{"formula": "Sc4InGaN6", "sg": "#25", "case": "neutral V_Sc defect (site 4 of 4), 24-atom cell, μ_i = μ_i(pure element)", "xc": "rSCAN", "remark": "doubtful: it includes the strain energy of another functional's geometry", "formation enthalpy [eV]": 10.14}
{"formula": "Sr2CaAl9", "sg": "#166", "case": "neutral V_Al defect (site 1 of 3), 48-atom cell, μ_i = μ_i(pure element)", "xc": "r²SCAN", "remark": "doubtful", "formation enthalpy [eV]": 1.07}
{"formula": "Nb2MoCrN4", "sg": "C2/m", "case": "neutral N interstitial, 32-atom cell, from the pure elements", "xc": "r²SCAN", "formation enthalpy [eV]": 2.60}
{"formula": "TiMo5Al2", "sg": "P-4m2", "case": "neutral Ti vacancy, 32-atom cell, from the pure elements", "xc": "HSE", "remark": "doubtful: it includes the strain energy of another functional's geometry", "formation enthalpy [eV]": 4.38}
{"formula": "ZrNi8Zn3", "sg": "P3m1", "case": "neutral Zr-on-Ni antisite (site 2 of 4), 36-atom cell, from the pure elements", "xc": "SevenNet-0 (machine-learned potential)", "formation enthalpy [eV]": -0.53}
{"formula": "Y4RuIr2", "sg": "R-3m", "case": "neutral Y-on-Ir antisite, 28-atom cell, from the pure elements", "xc": "r²SCAN", "formation enthalpy [eV]": 4.18}
{"formula": "LiLuS2", "sg": "#166", "case": "neutral V_S defect, 28-atom cell, μ_i = μ_i(pure element)", "xc": "GGA-PBEsol", "formation enthalpy [eV]": 4.66}
{"formula": "Sc4MoAl3", "sg": "#139", "case": "neutral V_Sc defect, 32-atom cell, μ_i = μ_i(pure element)", "xc": "HSE", "remark": "doubtful: it includes the strain energy of another functional's geometry", "formation enthalpy [eV]": 3.25}
{"formula": "Ca3PtZn8", "sg": "R-3m", "case": "neutral Ca vacancy (20-fold site), 48-atom cell, from the pure elements", "xc": "r2SCAN+SOC", "formation enthalpy [eV]": 2.23}
{"formula": "ordered W0.5Mo0.5Se2", "sg": "#160", "case": "neutral W_Mo defect, 24-atom cell, μ_i = μ_i(pure element)", "xc": "r²SCAN", "remark": "doubtful: it includes the strain energy of another functional's geometry", "formation enthalpy [eV]": 0.40}
{"formula": "ordered GaP0.2As0.4Sb0.4", "sg": "#1", "case": "neutral P_Ga defect (site 2 of 5), 30-atom cell, μ_i = μ_i(pure element)", "xc": "r²SCAN", "formation enthalpy [eV]": 2.37}
{"formula": "SrMgAgAl2", "sg": "#44", "case": "neutral V_Al defect (5-fold site), 25-atom cell, μ_i = μ_i(pure element)", "xc": "r2SCAN+D3(BJ)", "formation enthalpy [eV]": 1.16}
{"formula": "Pd12Au3Bi", "sg": "#123", "case": "neutral Au_Pd defect (site 1 of 5), 32-atom cell, μ_i = μ_i(pure element)", "xc": "GGA-PBEsol", "formation enthalpy [eV]": -0.13}
{"formula": "Zr2InS4", "sg": "#10", "case": "neutral V_S defect (site 1 of 2), 28-atom cell, μ_i = μ_i(pure element)", "xc": "PET-OMAD-S (machine-learned potential)", "formation enthalpy [eV]": 3.52}
{"formula": "Mg7NiO8", "sg": "#123", "case": "neutral V_Mg defect (site 1 of 4), 32-atom cell, μ_i = μ_i(pure element)", "xc": "r2SCAN+rVV10", "remark": "doubtful: it includes the strain energy of another functional's geometry", "formation enthalpy [eV]": 8.11}
{"formula": "La2Y3LuO9", "sg": "#156", "case": "neutral V_Y defect (site 2 of 3), 45-atom cell, μ_i = μ_i(pure element)", "xc": "r2SCAN+D3(BJ)", "remark": "doubtful: it includes the strain energy of another functional's geometry", "formation enthalpy [eV]": 14.12}
{"formula": "Ni2Al9", "sg": "#14", "case": "neutral V_Ni defect, supercell of 44 atoms, under aluminum-rich conditions", "xc": "r²SCAN", "formation enthalpy [eV]": 0.71}
{"formula": "YLu2ScO6", "sg": "#146", "case": "neutral V_Lu defect (site 2 of 2), 30-atom cell, μ_i = μ_i(pure element)", "xc": "MACE-MPA-0 (machine-learned potential)", "formation enthalpy [eV]": 12.54}
{"formula": "Nb2Ru3Ni3Al4", "sg": "P1", "case": "neutral Ru-on-Ni antisite (site 2 of 3), 36-atom cell, from the pure elements", "xc": "GGA-PBEsol", "remark": "doubtful: it relaxed to a cell whose proportions differ from the given one's by over 8%", "formation enthalpy [eV]": -0.30}
{"formula": "HgSnS", "sg": "#2", "case": "neutral V_S defect, 36-atom cell, μ_i = μ_i(pure element)", "xc": "GGA-PBEsol", "formation enthalpy [eV]": 1.52}
{"formula": "Al6BAs7", "sg": "#160", "case": "neutral V_As defect (site 4 of 7), 56-atom cell, μ_i = μ_i(pure element)", "xc": "PET-OMat-S+D3(BJ) (machine-learned potential)", "formation enthalpy [eV]": 3.57}
{"formula": "Ti3CrPt12", "sg": "#123", "case": "neutral V_Ti defect (site 1 of 2), 32-atom cell, μ_i = μ_i(pure element)", "xc": "PET-OMat-S (machine-learned potential)", "formation enthalpy [eV]": 3.42}
{"formula": "ordered Sn0.5Si3Ge2.5C", "sg": "#1", "case": "neutral V_C defect (next to 3 Si and 1 Sn), 28-atom cell, μ_i = μ_i(pure element)", "xc": "AM05", "remark": "doubtful: it includes the strain energy of another functional's geometry", "formation enthalpy [eV]": -0.71}
{"formula": "Sr3GaO", "sg": "#221", "case": "neutral Sr_Ga defect, 40-atom cell, μ_i = μ_i(pure element)", "xc": "GGA-PBEsol", "remark": "doubtful", "formation enthalpy [eV]": 2.32}
{"formula": "Ba2Ir2BGe2", "sg": "#12", "case": "neutral V_B defect, 28-atom cell, μ_i = μ_i(pure element)", "xc": "MACE-MPA-0 (machine-learned potential)", "formation enthalpy [eV]": 1.30}
{"formula": "TaMnIrRh", "sg": "#119", "case": "neutral Mn_Rh defect, 32-atom cell, μ_i = μ_i(pure element)", "xc": "r²SCAN", "remark": "doubtful: it relaxed to a cell whose proportions differ from the given one's by over 8%", "formation enthalpy [eV]": 1.27}
{"formula": "In6AlP6Sb", "sg": "#160", "case": "neutral Al_P defect (site 5 of 6), 42-atom cell, μ_i = μ_i(pure element)", "xc": "r²SCAN", "remark": "doubtful", "formation enthalpy [eV]": 2.68}
{"formula": "Ti6BP2", "sg": "#189", "case": "neutral H_i defect, 27-atom cell, μ_i = μ_i(pure element)", "xc": "PET-MAD-S 1.6 (machine-learned potential)", "formation enthalpy [eV]": -0.20}
{"formula": "Al6AsSb5", "sg": "Pmm2", "case": "neutral As-on-Al antisite (site 4 of 4), 48-atom cell, from the pure elements", "xc": "SCAN+rVV10", "remark": "doubtful: it includes the strain energy of another functional's geometry", "formation enthalpy [eV]": 1.61}
{"formula": "NbVF6", "sg": "#225", "case": "neutral Vac_Nb defect, 32-atom cell, μ_i = μ_i(pure element)", "xc": "GGA-PBEsol", "remark": "not the ground state; doubtful", "formation enthalpy [eV]": 2.48}
{"formula": "TaPt6Ga", "sg": "#123", "case": "neutral V_Pt defect (next to 4 Ga and 8 Pt), 32-atom cell, μ_i = μ_i(pure element)", "xc": "HSE", "remark": "doubtful: it includes the strain energy of another functional's geometry", "formation enthalpy [eV]": 1.56}
{"formula": "TaNb6Pd", "sg": "#139", "case": "neutral V_Ta defect, 32-atom cell, μ_i = μ_i(pure element)", "xc": "r²SCAN", "formation enthalpy [eV]": 2.21}